{"formula": "zinc oxide (ZnO)", "sg": "P4₂/mnm, tetragonal", "xc": "WC", "computed smallest direct gap [eV]": 0.697, "lab value": "ZnO (P63mc): band gap = 3.2 eV (300 K)"}